Relaxed structures from a DFT study of (hexafluoroacetylacetonato)(vinyltrimethylsilane)copper adsorbed on bare Cu(111)

They can include metastable forms and reference structures, such as a clean host or a free molecule. Learned potentials proposed many of the starting structures, and made any amorphous part.

A slab (C10Cu109F6H13O2Si), relaxed in r2SCAN+rVV10 with the first 54 atoms held:
141
Lattice="13.0813 0 0 -6.5407 11.3288 0 0 0 30" pbc="T T F"
Cu 2.907 0 5
Cu 7.267 0 5
Cu 11.628 0 5
Cu 0.727 1.259 5
Cu 5.087 1.259 5
Cu 9.448 1.259 5
Cu -1.454 2.518 5
Cu 2.907 2.518 5
Cu 7.267 2.518 5
Cu 0.727 3.776 5
Cu 5.087 3.776 5
Cu 9.448 3.776 5
Cu -1.454 5.035 5
Cu 2.907 5.035 5
Cu 7.267 5.035 5
Cu -3.634 6.294 5
Cu 0.727 6.294 5
Cu 5.087 6.294 5
Cu -1.454 7.553 5
Cu 2.907 7.553 5
Cu 7.267 7.553 5
Cu -3.634 8.811 5
Cu 0.727 8.811 5
Cu 5.087 8.811 5
Cu -5.814 10.07 5
Cu -1.454 10.07 5
Cu 2.907 10.07 5
Cu 1.454 0 7.056
Cu 5.814 0 7.056
Cu 10.174 0 7.056
Cu -0.727 1.259 7.056
Cu 3.634 1.259 7.056
Cu 7.994 1.259 7.056
Cu 1.454 2.518 7.056
Cu 5.814 2.518 7.056
Cu 10.174 2.518 7.056
Cu -0.727 3.776 7.056
Cu 3.634 3.776 7.056
Cu 7.994 3.776 7.056
Cu -2.907 5.035 7.056
Cu 1.454 5.035 7.056
Cu 5.814 5.035 7.056
Cu -0.727 6.294 7.056
Cu 3.634 6.294 7.056
Cu 7.994 6.294 7.056
Cu -2.907 7.553 7.056
Cu 1.454 7.553 7.056
Cu 5.814 7.553 7.056
Cu -5.087 8.811 7.056
Cu -0.727 8.811 7.056
Cu 3.634 8.811 7.056
Cu -2.907 10.07 7.056
Cu 1.454 10.07 7.056
Cu 5.814 10.07 7.056
Cu 2.172 1.247 9.098
Cu 6.532 1.242 9.097
Cu 10.891 1.246 9.095
Cu -0.007 2.506 9.097
Cu 4.35 2.502 9.099
Cu 8.712 2.497 9.093
Cu -2.182 3.783 9.133
Cu 2.171 3.766 9.099
Cu 6.528 3.754 9.093
Cu -0.022 5.025 9.133
Cu 4.355 5.021 9.099
Cu 8.711 5.018 9.091
Cu -2.178 6.273 9.111
Cu 2.176 6.28 9.095
Cu 6.535 6.283 9.1
Cu -0.006 7.542 9.097
Cu 4.354 7.54 9.098
Cu 8.71 7.544 9.087
Cu -2.191 8.802 9.086
Cu 2.18 8.798 9.094
Cu 6.534 8.8 9.1
Cu -4.365 10.051 9.112
Cu -0.007 10.054 9.096
Cu 4.354 10.057 9.099
Cu -2.192 11.315 9.099
Cu 2.172 11.312 9.099
Cu 6.533 11.316 9.098
Cu 0.716 1.235 11.134
Cu 5.075 1.24 11.138
Cu 9.434 1.23 11.137
Cu 2.896 2.498 11.138
Cu 7.248 2.489 11.141
Cu 11.615 2.486 11.119
Cu 9.415 3.73 11.123
Cu 0.722 3.752 11.136
Cu 5.07 3.752 11.138
Cu 2.898 5.016 11.138
Cu 7.238 5.001 11.11
Cu 0.74 6.29 11.129
Cu 5.072 6.274 11.136
Cu 9.413 6.266 11.089
Cu 2.905 7.536 11.141
Cu 7.249 7.539 11.137
Cu -1.447 7.568 11.122
Cu 0.736 8.802 11.123
Cu 5.076 8.794 11.14
Cu 7.257 10.05 11.139
Cu -1.46 10.062 11.122
Cu 2.901 10.051 11.141
Cu -3.647 11.309 11.136
Cu 0.717 11.309 11.14
Cu 5.078 11.305 11.136
Cu -3.634 8.777 11.174
Cu -1.465 5.042 11.272
Cu -2.829 7.292 13.146
O -1.609 5.305 13.449
H -3.235 10.935 13.522
H -1.254 9.381 13.737
O 8.675 6.219 13.752
H 7.531 8.809 13.803
F 0.13 3.491 14.14
C -2.095 4.355 14.118
F 11.599 2.043 14.239
F 6.263 5.328 14.206
H -0.53 7.751 14.176
C -1.395 8.41 14.204
C 8.63 5.085 14.287
C 9.658 4.157 14.496
C -1.1 3.281 14.61
C -3.308 11.067 14.61
H 2.475 0.507 14.785
F 7.014 3.395 14.831
C 7.249 4.715 14.863
C 7.58 8.956 14.887
H 4.194 0.124 14.959
H 9.413 3.247 15.025
C -2.483 8.166 15.01
H 6.865 9.743 15.146
H 7.249 8.028 15.356
Si -3.789 9.462 15.437
H -2.455 7.25 15.606
F -1.034 3.289 15.954
F 7.185 5.108 16.153
C -3.755 9.636 17.299
H -4.478 10.386 17.627
H -2.769 9.941 17.655
H -4.012 8.693 17.788

A slab (C10Cu109F6H13O2Si), relaxed in r2SCAN+rVV10 with the first 54 atoms held:
141
Lattice="13.0813 0 0 -6.5407 11.3288 0 0 0 30" pbc="T T F"
Cu 2.907 0 5
Cu 7.267 0 5
Cu 11.628 0 5
Cu 0.727 1.259 5
Cu 5.087 1.259 5
Cu 9.448 1.259 5
Cu -1.454 2.518 5
Cu 2.907 2.518 5
Cu 7.267 2.518 5
Cu 0.727 3.776 5
Cu 5.087 3.776 5
Cu 9.448 3.776 5
Cu -1.454 5.035 5
Cu 2.907 5.035 5
Cu 7.267 5.035 5
Cu -3.634 6.294 5
Cu 0.727 6.294 5
Cu 5.087 6.294 5
Cu -1.454 7.553 5
Cu 2.907 7.553 5
Cu 7.267 7.553 5
Cu -3.634 8.811 5
Cu 0.727 8.811 5
Cu 5.087 8.811 5
Cu -5.814 10.07 5
Cu -1.454 10.07 5
Cu 2.907 10.07 5
Cu 1.454 0 7.056
Cu 5.814 0 7.056
Cu 10.174 0 7.056
Cu -0.727 1.259 7.056
Cu 3.634 1.259 7.056
Cu 7.994 1.259 7.056
Cu 1.454 2.518 7.056
Cu 5.814 2.518 7.056
Cu 10.174 2.518 7.056
Cu -0.727 3.776 7.056
Cu 3.634 3.776 7.056
Cu 7.994 3.776 7.056
Cu -2.907 5.035 7.056
Cu 1.454 5.035 7.056
Cu 5.814 5.035 7.056
Cu -0.727 6.294 7.056
Cu 3.634 6.294 7.056
Cu 7.994 6.294 7.056
Cu -2.907 7.553 7.056
Cu 1.454 7.553 7.056
Cu 5.814 7.553 7.056
Cu -5.087 8.811 7.056
Cu -0.727 8.811 7.056
Cu 3.634 8.811 7.056
Cu -2.907 10.07 7.056
Cu 1.454 10.07 7.056
Cu 5.814 10.07 7.056
Cu 2.176 1.246 9.097
Cu 6.535 1.247 9.112
Cu 10.893 1.247 9.097
Cu -0.011 2.503 9.107
Cu 4.352 2.505 9.1
Cu 8.71 2.497 9.091
Cu 2.173 3.763 9.099
Cu 6.536 3.76 9.107
Cu 10.902 3.763 9.093
Cu -0.011 5.019 9.111
Cu 4.353 5.022 9.101
Cu 8.711 5.025 9.086
Cu -2.187 6.273 9.11
Cu 2.172 6.279 9.099
Cu 6.529 6.288 9.095
Cu -0.009 7.537 9.098
Cu 4.351 7.541 9.1
Cu 8.71 7.546 9.095
Cu -2.189 8.796 9.1
Cu 2.17 8.794 9.093
Cu 6.532 8.802 9.099
Cu -4.368 10.059 9.101
Cu -0.007 10.057 9.101
Cu 4.352 10.058 9.094
Cu -2.188 11.315 9.099
Cu 2.175 11.32 9.111
Cu 6.535 11.318 9.096
Cu 0.721 1.236 11.133
Cu 5.074 1.237 11.135
Cu 2.896 2.496 11.139
Cu 0.721 3.751 11.141
Cu 5.076 3.758 11.137
Cu 9.43 3.765 11.083
Cu 2.896 5.014 11.14
Cu 7.25 5.035 11.117
Cu 0.718 6.27 11.137
Cu 5.072 6.277 11.141
Cu 9.422 6.289 11.12
Cu -1.466 7.534 11.135
Cu 2.894 7.53 11.141
Cu 7.25 7.543 11.14
Cu -3.647 8.796 11.142
Cu 0.716 8.785 11.13
Cu 5.074 8.79 11.141
Cu -1.468 10.049 11.135
Cu 2.897 10.038 11.119
Cu 7.258 10.053 11.143
Cu -3.644 11.31 11.141
Cu 0.716 11.304 11.147
Cu 5.084 11.298 11.119
Cu 9.445 1.244 11.165
Cu 7.266 2.5 11.161
Cu 11.618 2.493 11.161
Cu -1.468 5.006 11.168
Cu 10.088 2.667 13.21
H 10.785 0.092 13.421
H 1.137 10.541 13.606
O -2.369 4.531 13.814
H 7.145 0.875 13.945
O 8.17 3.11 13.872
H -0.68 1.803 14.006
F 5.565 3.418 14.092
F -1.249 6.904 14.058
C 10.509 0.793 14.218
C 7.797 4.25 14.234
C -3.134 5.444 14.208
C 8.556 5.42 14.356
C 0.977 11.283 14.399
C 11.445 1.746 14.523
F 5.783 5.537 14.494
F -3.162 7.832 14.477
C 6.33 4.33 14.704
H 8.059 6.321 14.685
C -2.421 6.73 14.677
H 0.199 10.884 15.056
H 3.325 9.202 15.165
Si 9.106 0.226 15.344
H 11.343 2.378 15.401
F 6.274 4.083 16.027
F -2.174 6.644 15.998
C 3.149 9.897 15.991
H 8.708 2.462 16.366
H 2.394 9.449 16.642
H 4.077 9.986 16.558
C 8.905 1.455 16.735
H 8.065 1.171 17.374
H 9.798 1.49 17.363
